- amorphous-phase TiSi₂O₆, reaction Ti-O + H2O → Ti-OH + H-O of one molecule with one Ti-O bond, at one 1.79 Å bond picked as typical, with the attacked Ti bonded to 4 O, and the leaving O to 1 Si and 1 Ti at an angle of 165° to the bond, in the product: r²SCAN+rVV10 (remark: a learned potential made the glass; other bonds change too; the attacked bond doesn't fully break) r(Ti_attacked–O_leaving) 2.18 Å, interatomic distance from the attacked Ti center to the O of the reacting molecule 1.82 Å, separation of the migrating hydrogen from the molecule-derived oxygen 3.23 Å, internuclear distance r from the migrating H to the leaving-group O 0.99 Å
- amorphous-phase TiO₂, reaction Ti-O + H2O → Ti-OH + H-O of one molecule with one Ti-O bond, in the reactant complex for cleavage of one typical Ti–O bond (length 1.77 Å, Ti–O–Ti angle 155°, Ti center bound to 6 O, departing O to 2 Ti): r²SCAN+rVV10 (remark: a learned potential made the glass; other bonds change too) r(Ti_attacked–O_leaving) 1.80 Å, interatomic distance from the attacked Ti center to the O of the reacting molecule 3.25 Å, separation of the migrating hydrogen from the molecule-derived oxygen 1.02 Å, internuclear distance r from the migrating H to the leaving-group O 1.42 Å